{"compound": "Si₃₀B₈O₇₂ model of borosilicate glass with four B for every 15 Si", "system": "reaction B-O + HF → B-F + H-O of one molecule with one B-O bond, one typical scissile bond of 1.36 Å, first coordination shell of the attacked B: 3 O, of the leaving O: 1 B and 1 Si subtending 145°", "method": "r2SCAN+rVV10", "remark": "the glass is a bond-switching model; the attacked bond doesn't fully break", "ΔE_ZPE at the TS (vs. free gas + empty glass) [eV]": -0.02, "zero-point energy correction to the reaction energy (relative to the free gas and the empty glass) [eV]": 0.11}
{"compound": "4H-SiC(0001) with 1 ML of OH (one atop each surface Si)", "system": "reaction O-H* + Ru(EtCp)2 → O-Ru(EtCp)* + EtCpH (Ru(EtCp)2 = bis(ethylcyclopentadienyl)ruthenium), supercell area of 0.98 nm²", "method": "r2SCAN+rVV10", "remark": "crowded by its periodic images; on the hexagonally stacked one of this polytype's two terraces; the saddle covers only part of the step", "ZPE(TS) − ZPE(separated reactants) [eV]": 0.04}
{"compound": "organosilicate glass (SiCOH) with two methyl groups to three Si (modelled as Si27C18O45H54)", "system": "reaction Si-O + HF → Si-F + H-O of one molecule with one Si-O bond, at one 1.61 Å bond picked as typical, with the attacked Si bonded to 4 O, and the leaving O to 2 Si at an angle of 145° to the bond", "method": "r2SCAN+rVV10", "remark": "the glass is a bond-switching model; the highest of 2 saddles", "ΔE_ZPE at the TS (vs. free gas + empty glass) [eV]": 0.03}
{"compound": "Si₂₈B₆P₄O₇₅ model of BPSG with three B and two P for every 14 Si", "system": "reaction P-O + HF → P-F + H-O of one molecule with one P-O bond, at one 1.57 Å bond picked for a low transition state and for a low product, with the attacked P bonded to 4 O, and the leaving O to 1 P and 1 Si at an angle of 151° to the bond", "method": "r2SCAN+rVV10", "remark": "the glass is a bond-switching model; other bonds change too; the highest of 2 saddles; the H passes by way of another atom; a higher saddle may lie on the way", "ΔE_ZPE at the TS (vs. free gas + empty glass) [eV]": 0.05}